## Ni2Cu2Zn3 in I4/mmm, (107) surface
r²SCAN results
remark: on (107), next to Ni
r2SCAN E$_{act}$ for H$_2$_ads dissociation: 0.04 eV
r2SCAN TS energy for H$_2$ dissociation relative to the gas-phase molecule and clean surface: -0.32 eV
H$_2$ dissociated-state energy with the fragments next to each other (r2SCAN meta-GGA): -1.23 eV

## Zr$_5$Pd$_5$Cu$_2$Au$_8$ in No. 13, (010) face
r²SCAN results
remark: on (010), next to Cu and Zr
r2SCAN E$_{act}$ for H$_2$_ads dissociation: 0.26 eV
r2SCAN TS energy for H$_2$ dissociation relative to the gas-phase molecule and clean surface: -0.11 eV

## Rh$_4$GaGeAs$_2$ in No. 6, (011) face
r²SCAN results
remark: on the GaAs side of (011), next to Rh
r2SCAN E$_{act}$ for H$_2$_ads dissociation: 0.12 eV
H$_2$ dissociated-state energy with the fragments next to each other (r2SCAN meta-GGA): -0.17 eV
r2SCAN TS energy for H$_2$ dissociation relative to the gas-phase molecule and clean surface: -0.06 eV

## Y$_{13}$HfGe$_7$Se$_7$ in No. 146, (3$\bar{1}$$\bar{2}$4) face
r²SCAN results
remark: on the first side of (3−1−24), next to Ge and Hf
r2SCAN E$_{act}$ for H$_2$_ads dissociation: 0.27 eV
r2SCAN TS energy for H$_2$ dissociation relative to the gas-phase molecule and clean surface: -0.08 eV
H$_2$ dissociated-state energy with the fragments next to each other (r2SCAN meta-GGA): -0.15 eV

## Ni$_3$Ga$_3$Al in No. 142, (101) face
r²SCAN results
remark: on the Ni3Ga2Al2 side of (101), next to Ni
r2SCAN E$_{act}$ for H$_2$_ads dissociation: 0.05 eV
r2SCAN TS energy for H$_2$ dissociation relative to the gas-phase molecule and clean surface: -0.28 eV

## BaTiN2(100) surface in P2_1/c
r²SCAN results
remark: on (100), next to Ba and N
r2SCAN E$_{act}$ for H$_2$_ads dissociation: 0.10 eV
H$_2$ dissociated-state energy with the fragments next to each other (r2SCAN meta-GGA): -0.34 eV
r2SCAN TS energy for H$_2$ dissociation relative to the gas-phase molecule and clean surface: -0.02 eV

## Ba$_7$Ta$_6$O$_{21}$ in No. 194, (0001) face
r²SCAN results
remark: on (0001), next to Ba, O and Ta
r2SCAN E$_{act}$ for H$_2$_ads dissociation: 2.10 eV
energy barrier for dissociating gaseous H$_2$ on the surface (r²SCAN): 1.98 eV
r2SCAN TS energy for H$_2$ dissociation relative to the gas-phase molecule and clean surface: 1.98 eV

## Rh2SnTe in Pmn21, (001) surface
r²SCAN results
remark: on the Te side of (001), next to Rh
r2SCAN E$_{act}$ for H$_2$_ads dissociation: 0.07 eV
r2SCAN TS energy for H$_2$ dissociation relative to the gas-phase molecule and clean surface: -0.39 eV
H$_2$ dissociated-state energy with the fragments next to each other (r2SCAN meta-GGA): -0.44 eV

## Th8Zn5Ga3Si10 in Amm2, (001) surface
r²SCAN results
remark: on the first side of (001), next to Si and Th
r2SCAN E$_{act}$ for H$_2$_ads dissociation: 0.39 eV
energy barrier for dissociating gaseous H$_2$ on the surface (r²SCAN): 0.27 eV
H$_2$ dissociated-state energy with the fragments next to each other (r2SCAN meta-GGA): 0.14 eV
r2SCAN TS energy for H$_2$ dissociation relative to the gas-phase molecule and clean surface: 0.27 eV

## YNi7O12 in Im-3, (110) surface
r²SCAN results
remark: on the second side of (110), nearest to Ni and O
r2SCAN E$_{act}$ for H$_2$_ads dissociation: 0.33 eV
energy barrier for dissociating gaseous H$_2$ on the surface (r²SCAN): 0.14 eV
r2SCAN TS energy for H$_2$ dissociation relative to the gas-phase molecule and clean surface: 0.14 eV

## Hf$_6$TiN$_8$ in No. 2, (212) face
r²SCAN results
remark: on (212), next to Hf and N
r2SCAN E$_{act}$ for H$_2$_ads dissociation: 0.48 eV
energy barrier for dissociating gaseous H$_2$ on the surface (r²SCAN): 0.33 eV
H$_2$ dissociated-state energy with the fragments next to each other (r2SCAN meta-GGA): -0.26 eV
r2SCAN TS energy for H$_2$ dissociation relative to the gas-phase molecule and clean surface: 0.33 eV

## VNiSb in F-43m, (311) surface
r²SCAN results
remark: on the Ni side of (311), nearest to Ni
r2SCAN E$_{act}$ for H$_2$_ads dissociation: 0.28 eV
r2SCAN TS energy for H$_2$ dissociation relative to the gas-phase molecule and clean surface: -0.31 eV
H$_2$ dissociated-state energy with the fragments next to each other (r2SCAN meta-GGA): -1.28 eV

## Y$_5$Ru$_2$Rh$_2$ in No. 139, (001) face
r²SCAN results
remark: on (001), next to Y
r2SCAN E$_{act}$ for H$_2$_ads dissociation: 0.07 eV
r2SCAN TS energy for H$_2$ dissociation relative to the gas-phase molecule and clean surface: -0.06 eV

## Sc$_5$Ge$_2$S$_3$ in No. 65, (010) face
r²SCAN results
remark: on the second side of (010), next to Sc
r2SCAN E$_{act}$ for H$_2$_ads dissociation: 1.03 eV
energy barrier for dissociating gaseous H$_2$ on the surface (r²SCAN): 0.87 eV
H$_2$ dissociated-state energy with the fragments next to each other (r2SCAN meta-GGA): 0.53 eV
r2SCAN TS energy for H$_2$ dissociation relative to the gas-phase molecule and clean surface: 0.87 eV

## Sr$_5$LaV$_2$O$_7$N$_3$ in No. 2, (101) face
r²SCAN results
remark: on (101), next to O and Sr
r2SCAN E$_{act}$ for H$_2$_ads dissociation: 0.17 eV
energy barrier for dissociating gaseous H$_2$ on the surface (r²SCAN): 0.03 eV
H$_2$ dissociated-state energy with the fragments next to each other (r2SCAN meta-GGA): -1.13 eV
r2SCAN TS energy for H$_2$ dissociation relative to the gas-phase molecule and clean surface: 0.03 eV

## Ba2LaTaO6 in P21/c, (010) surface
r²SCAN results
remark: on (010), next to Ba, La and O
r2SCAN E$_{act}$ for H$_2$_ads dissociation: 0.08 eV
r2SCAN TS energy for H$_2$ dissociation relative to the gas-phase molecule and clean surface: -0.05 eV

## Ni$_8$Cu$_3$ZnGa$_2$Ge$_5$ in No. 38, (001) face
r²SCAN results
remark: on the Ga side of (001), next to Ni
r2SCAN E$_{act}$ for H$_2$_ads dissociation: 0.09 eV
r2SCAN TS energy for H$_2$ dissociation relative to the gas-phase molecule and clean surface: -0.25 eV
H$_2$ dissociated-state energy with the fragments next to each other (r2SCAN meta-GGA): -0.42 eV

## La$_4$NiBi$_3$S in No. 160, (01$\bar{1}$8) face
r²SCAN results
remark: on the Ni side of (01−18), next to Ni
r2SCAN E$_{act}$ for H$_2$_ads dissociation: 0.02 eV
H$_2$ dissociated-state energy with the fragments next to each other (r2SCAN meta-GGA): -0.89 eV

## Mg$_8$TiHg$_5$Zn$_2$ in No. 25, (114) face
r²SCAN results
remark: on the second side of (114), next to Ti
r2SCAN E$_{act}$ for H$_2$_ads dissociation: 0.32 eV
r2SCAN TS energy for H$_2$ dissociation relative to the gas-phase molecule and clean surface: -0.05 eV

## ScHf$_2$NbGe$_8$ in No. 44, (116) face
r²SCAN results
remark: on the HfNbGe6 side of (116), next to Nb
r2SCAN E$_{act}$ for H$_2$_ads dissociation: 0.42 eV
r2SCAN TS energy for H$_2$ dissociation relative to the gas-phase molecule and clean surface: -0.01 eV

## Rh7PdZn6Te in P3m1, (0001) surface
r²SCAN results
remark: on the second side of (0001), next to Rh
r2SCAN E$_{act}$ for H$_2$_ads dissociation: 0.14 eV
H$_2$ dissociated-state energy with the fragments next to each other (r2SCAN meta-GGA): -1.09 eV
r2SCAN TS energy for H$_2$ dissociation relative to the gas-phase molecule and clean surface: -0.74 eV

## Ru$_5$Os$_3$PdPt in No. 160, (0001) face
r²SCAN results
remark: on the Pd side of (0001), next to Pd
r2SCAN E$_{act}$ for H$_2$_ads dissociation: 0.12 eV
r2SCAN TS energy for H$_2$ dissociation relative to the gas-phase molecule and clean surface: 0.00 eV
H$_2$ dissociated-state energy with the fragments next to each other (r2SCAN meta-GGA): -0.69 eV

## SrLa$_2$Y$_5$NiBi$_6$S$_2$ in No. 160, (10$\bar{1}$16) face
r²SCAN results
remark: on the Ni side of (1 0 −1 16), next to Ni
r2SCAN E$_{act}$ for H$_2$_ads dissociation: 0.06 eV
r2SCAN TS energy for H$_2$ dissociation relative to the gas-phase molecule and clean surface: -0.61 eV
H$_2$ dissociated-state energy with the fragments next to each other (r2SCAN meta-GGA): -0.65 eV

## La$_6$GeTe$_7$ in No. 4, (102) face
r²SCAN results
remark: on (102), next to La
r2SCAN E$_{act}$ for H$_2$_ads dissociation: 0.05 eV
r2SCAN TS energy for H$_2$ dissociation relative to the gas-phase molecule and clean surface: -0.11 eV